Computed values

formula & space group & system & functional & remark & result \\
\hline
the first transition state in the aqueous cleavage of the Ti-O bond of Ti(OH)2F-OTi(OH)3 (a cluster model of TiO2) by HCl & - & 3 further explicit waters, etchant at 1 mol/L, its parts already together, a path on which the metal first binds the new group; at this point: Ti-Cl forms & ωB97M-V/SMD//B3LYP-D4 & - & Wiberg bond index (WBI) for the Ti-O bond to the departing group 0.63; forming-bond Ti–Cl Wiberg index 0.10 \\
polar orthorhombic (Pca21) Hf0.5Zr0.5O2 with uncompensated vacancies on 3.12% of the O sites & - & (111) film at 0% biaxial strain, one quasi-random Hf16Zr16O62 cell, uniform polarization reversal through the tetragonal structure & r²SCAN+rVV10 & this method missed its lab check; real films switch at far lower fields & intrinsic coercive field from max. dE/dP along the path, forward switching 15.0 MV/cm; E$_c$,int from the path's maximum slope, backward direction 15.0 MV/cm \\
interstitial O near the interface of amorphous HfO2 on amorphous SiO2 & - & 3.4 Å into the amorphous HfO2 from interface 2, bonded to 2 O at charge +2, bonded to 4 Hf at charge -2 & DFT-HSE06 & one site in one model; shallow levels aren't counted; includes a wider rearrangement of the stack; the defect moves or rebonds away from this site; its depth differs with its charge & energetically favored charge state with the Fermi level at the top of the valence band of amorphous HfO$_2$ 2 e; thermodynamically stable charge state for E$_F$ at the a-HfO$_2$ CBM -2 e \\
In vacancy near the In-terminated InAs(001)/HfO$_2$ interface & - & 3.5 Å into the InAs from interface 2, the lower cation-terminated (001) face of InAs against HfO2, at a site bonded to 4 As & DFT-HSE06 & one site in one model; this method missed its lab check & A$_{iso}$(75As) of the atom with the highest spin population, q = -2 22.0 MHz \\
wurtzite gallium nitride & - & complex formed by a Sc atom occupying a Ga lattice site and a F interstitial, charge 0, spin 1/2, about Cs symmetry, nucleus: N with 3 Ga at 1.89 to 1.95 Å and 1 F at 2.17 Å, with the most spin & DFT-HSE06 & this charge is never the stable one & ¹⁴N HFC principal value A$_{ii}$ (lowest in magnitude) -6.04 MHz; ¹⁴N principal hyperfine coupling constant (middle by magnitude) -6.17 MHz; principal ¹⁴N hyperfine coupling constant of largest magnitude 111 MHz; core polarisation term of the ¹⁴N isotropic HFCC -39.9 MHz \\
reaction cyclo[CCCHCHCHCH]* → CHCHCHCCCH* on Si-terminated hexagonal MoSi2(10-11) & - & - & harmonic transition-state theory on optB88-vdW//rev-vdW-DF2 & the same calculation in rev-vdW-DF2 missed its lab check on barriers & log10 of the reverse rate coefficient in s⁻¹ at 300 °C 2.5 \\
NiF2(110) & - & reaction NiI* + F* + HI(g) → NiI2* + HF(g) at a top Ni atom (originally bonded to 5 F), 1.20 nm² cell & HSE06-D3(BJ)//r²SCAN+rVV10 & not checked against measurements & energy change on ligand uptake 0.69 eV \\
β-Si3N4 & P63/m & Ti on Si's site next to a vacancy of N, on the N site with 3 Si neighbours at a mean 1.73 Å, net spin 0 μB at charge +1 and 1 μB at charge 0 & DFT-HSE06 & such energies were too low in their lab check & E$_{em}$^vert (e⁻ capture, initial q = +1) 3.11 eV; vertical electron photoionization energy of the defect in charge state 0 4.69 eV; vertical luminescence energy for valence-band hole capture, initial defect charge 0 1.08 eV; vertical photoionization energy for hole emission from charge state +1 2.65 eV \\
hydroxylated (-111) surface of monoclinic HfO$_2$ with 2.3 terminal OH/nm² and 2.3 bridging OH/nm² & - & band of the Ti-O stretch of O bonded to Hf and Ti (mixed with the bend of OH bonded to two Hf; one mode per cell) at the reacting site after the step O-H* + TiCl4 → O-TiCl3* + HCl, 1.3 nm² supercell & r²SCAN+rVV10 & not checked against measurements; the product may have lower forms & absolute IR intensity A per cell (E-field perpendicular to the surface) 97 km/mol \\
substitutional lanthanum on an tantalum site in a-Ta$_{50}$N$_{32}$O$_{18}$ & - & averaged over sites & RPBE on r²SCAN geometries & not checked against measurements; a learned potential made the glass; some hops differ from the host atom's; only 2 sites gave a value; sites were chosen for an easy hop of the host's atom & vacancy binding energy, E$_b$, with a neighbouring Ta vacancy (positive if attractive) 1.26 eV; ΔQ relative to Ta self-diffusion (ΔE$_m$ − E$_b$, vacancy mechanism, E$_b$ > 0 for attraction) -2.40 eV \\
indium gallium oxide (amorphous, 1 In per 2 Ga) & - & O atom (bonded to 1 In and 2 Ga; 3.83 Å from the defect) at interstitial H (charge +1; as a hydroxyl; nearest metals Ga at 2.4 Å, Ga at 2.5 Å, In at 3.0 Å, Ga at 3.2 Å and Ga at 3.3 Å) & DFT-r2SCAN & such values missed their lab check; a learned potential made the glass; includes a lasting rearrangement of the glass & ¹⁷O C_Q 5.26 MHz; asymmetry η$_Q$ of the quadrupole coupling tensor 0.33 \\
H-precovered 4H-SiC(0001) surface with bilayer steps, bare only where the reaction needs open sites & - & reaction SiH2Cl* + H* → SiH2* + HCl(g) (elimination from an adsorbed fragment; the group's Cl leaves with the other site's H, and its Si atom bonds to that site) at an atom of a step's edge and a top atom bonded to it (C-SiH2Cl and Si-H), surface cell area 2.62 nm² & transition-state theory on r²SCAN+rVV10 & not checked against measurements; the reference surface relaxed to a lower form & lg(k/s⁻¹) at 1100 °C 4.0; lg(k/s⁻¹) at 1350 °C 5.6; lg(k/s⁻¹) at 1600 °C 6.8 \\
N on O's site in amorphous In-Ga oxide (In:Ga = 1:5) & - & at an O site originally bonded to Ga at 1.86 Å, Ga at 1.89 Å, In at 2.08 Å & HISS & a learned potential made the glass; not checked against measurements, and a related check on crystals missed; a single hole may be bound too weakly; one site in one model & charge-state transition level (0/-) under the CBM 1.35 eV; charge-state transition level (0/-) referenced to the VBM 2.90 eV \\
Ta impurity in a Σ7 [-111](321) symmetric tilt boundary of FCC Cu & - & 1.05 solutes per nm² of boundary & DFT-PBEsol & the same calculation in r2SCAN missed its lab check & minimum segregation energy over all sites, relative to the most stable bulk Cu site (negative if bound) -0.79 eV \\
aqueous Zr(OH)$_3$-OZr(OH)$_3$ + H$_3$PO$_4$ reaction (Zr–O cleavage, ZrO$_2$ cluster model) & - & 2 additional explicit water molecules, 1 M etchant, pathway in which the metal first binds the incoming group & ωB97M-V/C-PCM//B3LYP-D4 & this method missed its lab check; includes the metal's uptake of water; the metal may hold too few waters; forms with a further bridge, which can be much lower, were left out & ΔG of INT3 vs. separated reactants (bond intact, new ligand other than H2O on the metal, 25 °C) -180.6 kJ mol⁻¹; Gibbs free energy of the fourth transition state (Zr-O bond cleavage) relative to the separated reactants at 25 °C -109.7 kJ mol⁻¹; G$_{rel}$ of the product complex (25 °C, reference: infinitely separated reactants) -109.7 kJ mol⁻¹ \\
initially bare ZrN(100), after adsorbing 14.3 Cl per nm² & - & reaction 1/2 Cl2(g) → Cl(surface), 0.84 nm² cell & rev-vdW-DF2//r²SCAN+rVV10 & not checked against measurements; a rebuilt layer, which a real surface needn't reach; its electronic state is in doubt; the slab may be too thin; this coverage is unstable against its neighbours, or a lower structure was missed & cumulative average reaction energy up to this coverage, starting from zero -2.14 eV; incremental reaction energy, averaged from 9.5 per nm² up to this coverage -1.20 eV \\